{"formula": "rhombohedral NiZn4Zr", "sg": "R3m", "case": "(10-11) surface, sites: 1", "xc": "RPA, on RPBE's structures", "adsorption energy of S in the RPA [eV]": -1.73}
{"formula": "CuCr2O4", "sg": "I41/amd", "case": "(211) surface", "xc": "r2SCAN+rVV10", "remark": "may be polar", "surface energy [J/m²]": 1.84}
{"formula": "monoclinic CaGd2Te4", "sg": "C2/m", "xc": "r2SCAN+rVV10", "largest atomic moment [μB]": 7.03, "magnetisation [T]": 0.00, "lead of parallel spins over the best other order [meV per magnetic atom]": -1}
{"formula": "monoclinic C4Nb5", "sg": "C2/m", "xc": "r2SCAN meta-GGA", "density [g/cm³]": 7.66, "cohesive energy [eV/atom]": 7.63, "states at Fermi level [per eV per atom]": 0.30}
{"formula": "monoclinic C2Ta2Ti", "sg": "C2/c", "case": "(10-1) surface", "xc": "r2SCAN meta-GGA", "work function [eV]": 4.02}
{"formula": "hexagonal AlN2Zr3", "sg": "P63/mmc", "case": "(10-12) surface", "xc": "r2SCAN+rVV10", "surface energy [J/m²]": 2.04}
{"formula": "rhombohedral La4STe3", "sg": "R-3m", "xc": "r2SCAN+rVV10", "shear modulus [GPa]": 29, "Young's modulus [GPa]": 76}
{"formula": "triclinic Mg4O16Ti5Zr", "sg": "P1", "case": "(001) surface", "xc": "r2SCAN meta-GGA", "remark": "may be polar", "surface energy [J/m²]": 1.11}